HSE06 run on As4Se4 (space group P21/c) finished: N_v*K* for holes (HSE06) = 1.5, hole mass m_h along the lowest-mass direction with the HSE06 hybrid functional = 1.14 mₑ, largest eigenvalue of the HSE06 hole effective mass tensor = 1.51 mₑ, minimum vertical separation between the two highest valence bands near the VBM (HSE06) = 0.00 eV, assured HSE06 complexity factor for holes = 1.5, assured HSE06 hole DOS effective mass = 1.67 mₑ
HSE06 run on chalcopyrite InAgS2 finished: N_v*K* for holes (HSE06) = 1.1, hole mass m_h along the lowest-mass direction with the HSE06 hybrid functional = 0.60 mₑ, largest eigenvalue of the HSE06 hole effective mass tensor = 1.10 mₑ, minimum vertical separation between the two highest valence bands near the VBM (HSE06) = 0.10 eV, assured HSE06 complexity factor for holes = 1.1, assured HSE06 hole DOS effective mass = 0.92 mₑ
HSE06 run on WDyB4 (space group Pbam, no. 55) (remark: without spin-orbit coupling) finished: N_v*K* for holes (HSE06) = 5.3, hole mass m_h along the lowest-mass direction with the HSE06 hybrid functional = 0.15 mₑ, largest eigenvalue of the HSE06 hole effective mass tensor = 1.91 mₑ, minimum vertical separation between the two highest valence bands near the VBM (HSE06) = 0.00 eV, assured HSE06 complexity factor for holes = 5.3, assured HSE06 hole DOS effective mass = 1.12 mₑ
HSE06 run on HgAg2SiTe3Se (space group Cm, no. 8) finished: N_v*K* for holes (HSE06) = 1.3, hole mass m_h along the lowest-mass direction with the HSE06 hybrid functional = 0.16 mₑ, largest eigenvalue of the HSE06 hole effective mass tensor = 1.07 mₑ, minimum vertical separation between the two highest valence bands near the VBM (HSE06) = 0.20 eV, assured HSE06 complexity factor for holes = 1.3, assured HSE06 hole DOS effective mass = 0.35 mₑ
HSE06 run on SnMgAg2Te4 (space group I-42m, no. 121) finished: N_v*K* for holes (HSE06) = 0.7, hole mass m_h along the lowest-mass direction with the HSE06 hybrid functional = 0.48 mₑ, largest eigenvalue of the HSE06 hole effective mass tensor = 0.61 mₑ, minimum vertical separation between the two highest valence bands near the VBM (HSE06) = 0.08 eV, assured HSE06 complexity factor for holes = 0.7, assured HSE06 hole DOS effective mass = 0.41 mₑ
HSE06 run on Ag2CdSnSe2S2 (space group C2) finished: N_v*K* for holes (HSE06) = 1.0, hole mass m_h along the lowest-mass direction with the HSE06 hybrid functional = 0.78 mₑ, largest eigenvalue of the HSE06 hole effective mass tensor = 0.88 mₑ, minimum vertical separation between the two highest valence bands near the VBM (HSE06) = 0.05 eV, assured HSE06 complexity factor for holes = 1.0, assured HSE06 hole DOS effective mass = 0.84 mₑ
HSE06 run on Ga2GeSe (space group I-42d, no. 122) finished: N_v*K* for holes (HSE06) = 1.7, hole mass m_h along the lowest-mass direction with the HSE06 hybrid functional = 0.58 mₑ, largest eigenvalue of the HSE06 hole effective mass tensor = 0.59 mₑ, minimum vertical separation between the two highest valence bands near the VBM (HSE06) = 0.01 eV, assured HSE06 complexity factor for holes = 1.7, assured HSE06 hole DOS effective mass = 0.83 mₑ
HSE06 run on InScS2 (space group P6_3/mmc, no. 194) finished: N_v*K* for holes (HSE06) = 1.5, hole mass m_h along the lowest-mass direction with the HSE06 hybrid functional = 0.14 mₑ, largest eigenvalue of the HSE06 hole effective mass tensor = 0.67 mₑ, minimum vertical separation between the two highest valence bands near the VBM (HSE06) = 1.39 eV, assured HSE06 complexity factor for holes = 1.5, assured HSE06 hole DOS effective mass = 0.39 mₑ
HSE06 run on Cd3Mg2Se5 (space group I-4m2, no. 119) finished: N_v*K* for holes (HSE06) = 0.8, hole mass m_h along the lowest-mass direction with the HSE06 hybrid functional = 0.85 mₑ, largest eigenvalue of the HSE06 hole effective mass tensor = 1.47 mₑ, minimum vertical separation between the two highest valence bands near the VBM (HSE06) = 0.05 eV, assured HSE06 complexity factor for holes = 0.8, assured HSE06 hole DOS effective mass = 0.88 mₑ
HSE06 run on La2S3 (space group Pnma) finished: N_v*K* for holes (HSE06) = 1.2, hole mass m_h along the lowest-mass direction with the HSE06 hybrid functional = 0.70 mₑ, largest eigenvalue of the HSE06 hole effective mass tensor = 1.48 mₑ, minimum vertical separation between the two highest valence bands near the VBM (HSE06) = 0.10 eV, assured HSE06 complexity factor for holes = 1.2, assured HSE06 hole DOS effective mass = 0.96 mₑ
HSE06 run on Cd2Ge2As3P (space group C2, no. 5) finished: N_v*K* for holes (HSE06) = 1.1, hole mass m_h along the lowest-mass direction with the HSE06 hybrid functional = 0.13 mₑ, largest eigenvalue of the HSE06 hole effective mass tensor = 0.39 mₑ, minimum vertical separation between the two highest valence bands near the VBM (HSE06) = 0.16 eV, assured HSE06 complexity factor for holes = 1.1, assured HSE06 hole DOS effective mass = 0.25 mₑ
HSE06 run on Hf3Cu2Tl2Se8 (space group C2/m, no. 12) finished: N_v*K* for holes (HSE06) = 4.3, hole mass m_h along the lowest-mass direction with the HSE06 hybrid functional = 0.21 mₑ, largest eigenvalue of the HSE06 hole effective mass tensor = 30.04 mₑ, minimum vertical separation between the two highest valence bands near the VBM (HSE06) = 0.22 eV, assured HSE06 complexity factor for holes = 3.7, assured HSE06 hole DOS effective mass = 1.04 mₑ
HSE06 run on ZnBa2Sb2 (space group Ibam, no. 72) finished: N_v*K* for holes (HSE06) = 1.6, hole mass m_h along the lowest-mass direction with the HSE06 hybrid functional = 0.37 mₑ, largest eigenvalue of the HSE06 hole effective mass tensor = 0.59 mₑ, minimum vertical separation between the two highest valence bands near the VBM (HSE06) = 0.02 eV, assured HSE06 complexity factor for holes = 1.6, assured HSE06 hole DOS effective mass = 0.65 mₑ
HSE06 run on CuAlSiSe4 (space group I-4) finished: N_v*K* for holes (HSE06) = 6.0, hole mass m_h along the lowest-mass direction with the HSE06 hybrid functional = 1.21 mₑ, largest eigenvalue of the HSE06 hole effective mass tensor = 1.41 mₑ, minimum vertical separation between the two highest valence bands near the VBM (HSE06) = 0.01 eV, assured HSE06 complexity factor for holes = 2.6, assured HSE06 hole DOS effective mass = 2.36 mₑ
HSE06 run on half-Heusler SnAuSc finished: N_v*K* for holes (HSE06) = 2.3, hole mass m_h along the lowest-mass direction with the HSE06 hybrid functional = 0.47 mₑ, largest eigenvalue of the HSE06 hole effective mass tensor = 0.47 mₑ, minimum vertical separation between the two highest valence bands near the VBM (HSE06) = 0.00 eV, assured HSE06 complexity factor for holes = 2.3, assured HSE06 hole DOS effective mass = 0.81 mₑ
HSE06 run on Cu2BeSnS4 (space group I-42m) finished: N_v*K* for holes (HSE06) = 2.0, hole mass m_h along the lowest-mass direction with the HSE06 hybrid functional = 0.73 mₑ, largest eigenvalue of the HSE06 hole effective mass tensor = 0.73 mₑ, minimum vertical separation between the two highest valence bands near the VBM (HSE06) = 0.02 eV, assured HSE06 complexity factor for holes = 2.0, assured HSE06 hole DOS effective mass = 1.18 mₑ